First-principles data

* Gd2S3-type Sc2O3, (100) facet: r2SCAN semilocal ionisation energy 7.08 eV, semilocal electron affinity 4.19 eV
* Mn5Sr5O13 in P4/m, (110) facet: r2SCAN semilocal ionisation energy 3.44 eV, semilocal electron affinity 2.70 eV